At the r²SCAN level, CaVSiO5 (space group P21/c) shows a calculated VBM–CBM gap of 0.65 eV.
At the r²SCAN+rVV10 level, CdMn3Se4 (space group Pmma) shows a max. atomic moment of 4.35 Bohr magnetons, a magnetisation μ0M of 0.00 T and an energy of the lowest non-ferromagnetic order relative to the ferromagnetic state of -135 meV per magnetic atom.
At the r²SCAN level, Be4AlO4N (space group Imm2) shows an E_f of -2.60 eV atom⁻¹.
At the r²SCAN+rVV10 level, Na11BiSn4O16 (space group P2) shows a modulus of elasticity in shear of 57 GPa and a modulus of elasticity in tension of 141 GPa.
According to r²SCAN, BaFeN (space group Cmcm) (remark: not an altermagnet) has a current spin polarization P (maximized over direction) of 0.00 %, a maximal altermagnetic spin-splitting energy of 0.00 eV and a mean altermagnetic spin-splitting energy ⟨ΔE⟩ of 0.000 eV.
According to r²SCAN, Sr₃Cu₂O₄ (space group R3̄m) has a mass density of 5.77 g/cm³, an energy relative to the most stable decomposition products of 275 meV atom⁻¹ and a cohesive energy of the solid of 4.66 eV atom⁻¹.
According to GGA-PBEsol, AcVGe3 (space group P63/mmc) has a K0 of 103 GPa.
At the r²SCAN level, Al₄Ge₃ (space group I4̄m2) shows a net magnetic moment μ of 0.00 Bohr magnetons per atom.
At the r²SCAN+rVV10 level, RuWO₆ (space group P1̄) shows a max. atomic moment of 0.82 Bohr magnetons, a magnetisation μ0M of 0.00 T and a magnitude of the spin polarization at the Fermi level of 0.00 %.
At the HSE level, SrMo₆Se₆ (space group P3̄) shows a calculated smallest direct gap of 0.38 eV.
According to r²SCAN, Zn₃Be₂O₅ (space group Pna2₁) has an E_f of -2.15 eV atom⁻¹.
At the r²SCAN+rVV10 level, Cs₂CuGaI₆ (space group Pm) shows a cell volume per atom of 42.2 Å³/atom.